Within HSE06-D3//r2SCAN+rVV10, RuCp2 adsorbed on GaN(10-10), with one F on each top Ga and one H on each top N (non-dissociative adsorption, θ = 1.01 nm⁻²) (remark: not checked against measurements; the gap nearly closes, so it's sensitive to the cell and method) is found to have an adsorption energy (negative if bound) of -0.64 eV. the C interstitial near the SiO₂/4H-SiC(11̄00) interface (amorphous SiO₂ side of interface 2, depth 1.0 Å, bound to 1 C and 3 Si in the +2 charge state, 1 C and 2 Si in the -2 state) was studied in DFT-HSE06 (remark: one site in one model; its depth differs with its charge), where its net spin moment, q = +2 equals 0.00 μB, its shortest interatomic distance from the C atom to a bonded neighbor, C, charge state +2 equals 1.280 Å and its IAO atomic charge of C for the defect in charge state +2 equals -0.68 e. a Si vacancy near the interface of nitrided SiO2 on Si0.75Ge0.25(110) strained to Si (depth in Si₀.₇₅Ge₀.₂₅ = 8.5 Å relative to interface 1, first-shell neighbours 3×Ge, 1×Si) was studied in DFT-HSE06 (remark: one site in one model; this method missed its lab check), where its Et − Ev (-1/-2), a-SiO₂ equals 4.57 eV and its depth of the (-1/-2) defect level below the conduction band edge of amorphous SiO₂ equals 2.91 eV. Within DFT-r2SCAN, interstitial H in a heterostructure of amorphous HfO₂ between TiN(001) electrodes (6.5 Å from the outermost electrode plane at interface 1, in a-HfO₂, 8.6×10¹³ cm⁻²) (remark: one site in one model; includes a wider rearrangement of the stack; only one void was searched; not checked against measurements) is found to have a formation energy with the electron reservoir at the electrode Fermi level and H₂ molecules as the atomic reservoir of -0.09 eV. Within PW6B95-D3(BJ)//ωB97X-D3(BJ) (ωB97X-V for some structures), the gas-phase ligand exchange Ru(C2H5)Cp(CO)2 + Al(CH3)3 → Ru(C2H5)(CH3)(CO)2 + Al(CH3)2Cp (remark: not checked against measurements; DFT didn't confirm the whole path) is found to have a ΔHTS (298 K, singlet, step 1 of 2, vs. separated reactants) of 102.1 kJ mol⁻¹. Within DFT-r2SCAN, Se on O's site in beta-Ga2O3 in C2/m (on the O site with 3 Ga neighbours at a mean 1.91 Å, net spin 0 μB at charge +4 and 1 μB at charge +3, in a metastable form at charge +4) (remark: it has rearranged away from the named sites; one charge is never the lowest (negative U); an unsure charge correction; from an extrapolated curve; such barriers missed their lab check, and real ones can be far lower) is found to have a classical electron-capture energy barrier from the crossing of the configuration-coordinate curves, initial charge +4 of 0.10 eV and a non-radiative electron-capture barrier by Marcus theory, starting from charge state +4 of 0.05 eV. Within LDA on r2SCAN+rVV10 geometries, an m-HfO₂ (001) slab in vacuum (P21/c, 6 cation layers) (Mg-doped on Hf sites in a 2×1 cell, 1 Mg and 1 O vacancy per 53 Å² cell, bare, dopants in the middle layers) (remark: not checked against measurements) is found to have a Mg substitution energy, rocksalt MgO consumed and monoclinic HfO₂ produced of 2.158 eV per Mg and an abs. change in face-to-face E_vac offset (doped vs. undoped) of 0.58 eV. Within DFT-r2SCAN, the aluminum-nitrogen pair (AlGe–NO) in alpha-quartz GeO₂ in No. 152 (lowest formation energy configuration for each q) (remark: the supercell may bias an open shell's anisotropy; depends on the cell's size; not checked against measurements) is found to have a formation energy shift per percent of tensile biaxial (001) strain, q = +1, at EF = EV of -43 meV/%, a rate of change of the formation energy with uniaxial-stress tensile strain along [100], q = +1, Fermi energy at the valence band edge, lowest value over orientations of -38 meV/% and an upper limit over orientations of the formation energy vs. tensile strain slope, uniaxial stress along [100], charge +1, Fermi energy at the valence band edge of 30 meV/%. Within HSE06 on r2SCAN geometries, CdTe in No. 216 (under equibiaxial tensile strain in the (111) plane, relaxed along the normal) (remark: past the first instability in r2SCAN; on a coarse k-mesh that may miss the band edges) is found to have an Eg at the highest stress reached with r2SCAN of 1.07 eV. Within PBEsol ΔSCF on r2SCAN+rVV10 geometries, an F atom (in F6Mo; bonded to Mo, and to Zn of the surface; one of 3 alike) of reacted MoF6 (turned into F6MoO (with O from the slab, on Zn)) on hydroxylated wurtzite ZnO(101̄0) (OH_t 3.0 nm⁻², OH_br 3.0 nm⁻², H₂O 3.0 nm⁻²) (areal coverage of 0.75 per square nanometer) (remark: its lab check passed, but had no case like this; other products may be lower) is found to have a F 1s core ionization energy (relative to the vacuum level of the surface with no adsorbate, calibrated using one experimental peak) of 688.88 eV. N on O's site next to Si on Hf's site in HfO2 in Pca21 (charge 0, spin 1/2, on the O site with 3 Hf at a mean 2.10 Å, about C1 symmetry, nucleus: Hf with 6 O at 2.11 to 2.29 Å and 1 N at 2.29 Å, 2.29 Å from the atom with the most spin) was studied in r2SCAN on HSE06 geometries (remark: this charge is never the stable one; the electron may be partly the host's own; the isotropic part lacks core polarization), where its Hf-177 isotropic HFCC equals -25.3 MHz and its dipolar ¹⁷⁷Hf hyperfine coupling constant T (A∥ = a_iso + 2T) equals -0.67 MHz. rutile GeO₂ (P42/mnm) containing 1.5×10²¹ cm⁻³ substitutional Ta on Ge sites (4.17% site fraction) (neutral dopants arranged periodically, cell fixed to the undoped r2SCAN cell) was studied in DFT-r2SCAN (remark: the same calculation in HSE06 missed its lab check; dopant states pin the Fermi level, so the carrier count is an estimate), where its spin-orbit correction to the optical effective mass m*_opt in a rigid-band model of the pristine host at equal electron density equals 0.0 %. Within DFT-r2SCAN, rock salt ZnO with Na on 16.7% of the cation sites and Ga on 16.7% of the cation sites (stress-free, one quasi-random Zn32Na8Ga8O48 cell) (remark: the same calculation in r2SCAN+rVV10 missed its lab check) is found to have an energy relative to the wurtzite phase of 64.6 meV per formula unit. Within HSE06 on r2SCAN geometries, an O atom (bonded to 2 In and 2 Zn; 3.00 Å from the defect) at an O vacancy holding two H (charge 0; as two H on metals; the missing O was bonded to 2 In and 2 Zn; nearest metals Zn at 1.9 Å, In at 2.2 Å, In at 2.5 Å, Zn at 2.7 Å and Zn at 3.6 Å) in amorphous ternary oxide containing indium and zinc in a mole ratio of 1 to 5 (remark: such values missed their lab check; a learned potential made the glass) is found to have a ¹⁷O NMR quadrupolar coupling parameter C_Q of 2.78 MHz. Within ωB97M-V//ωB97X-D3(BJ), the gas-phase abstraction Ni(EtCp)2 + CH3 → Ni(cyclo[C(CHCH3)CHCHCHCH])(EtCp) + CH4 (remark: this method missed its lab check on activation energies; spin-contaminated; part of the path wasn't followed, so the barrier may be higher) is found to have an enthalpy of the doublet transition state relative to the separated reactants at 298 K of 29.2 kJ mol⁻¹. β-Ga2O3 (C2/m) with Bi on 1.67% of the Ga sites (6.3×10²⁰ cm⁻³) (periodic array of neutral dopants, site beside 6 O, at the undoped r2SCAN lattice, no spin-orbit coupling) was studied in DFT-r2SCAN (remark: not checked against measurements), where its doping-induced shift of the lowest level of the split conduction band edge equals -1.790 eV, its spectral weight of the lowest CBM-derived level equals 14 %, its doping-induced shift of the second-lowest level of the split conduction band edge equals 0.177 eV and its fraction of conduction-band-edge spectral weight in the second lowest of the split levels equals 85 %.